Calculated properties

Within DFT-LDA, tetragonal Co2Pd2Ni (space group I4mm, No. 107) (remark: doubtful) is found to have an E_MCA (positive: easy axis, negative: easy plane) of -0.059 meV atom⁻¹ and a magnetocrystalline anisotropy energy per unit volume (positive values favor an easy axis) of -0.805 MJ/m³.
Within GGA-PBEsol, TaCo5Zn4 (space group P4/mmm) (remark: doubtful: the cell is unstable against strain in DFT) is found to have a bulk modulus of 188 GPa.
Within DFT-LDA, tetragonal Sc2Pd2Pb (space group P4/mbm, No. 127) (under biaxial strain of +3% in the (110) plane) is found to have a DOS near EF (about ±0.2 eV) of 0.604 states/eV per atom.
Within PET-OMAD-S (machine-learned potential), monoclinic SrLaAgSe3 (space group C2/m, No. 12) is found to have a lowest zone-centre optic mode frequency (negative when imaginary) of 29.69 cm^-1.